First-principles data

* Si_Hf + V_O complex at the (100)-plane 180° domain wall in Pca2₁ orthorhombic HfO2, tetragonal mode flipped across the wall, polar layers aligned, charge state 0, fractional positions (0, 0, 0) and (0.25, -0.25, 0.25) in the non-polar parent cell, O site of coordination 3, 1 defect per 51 Å² of wall, O passing through the cation plane as the wall moves: r²SCAN on r²SCAN+rVV10 geometries (remark: not checked against measurements; the defect partly reverses its neighbours; a well on the path isn't counted) highest overall climb for the wall to pass the defect (easier direction) 0.916 eV, highest overall climb for the wall to pass the defect (harder direction) 1.454 eV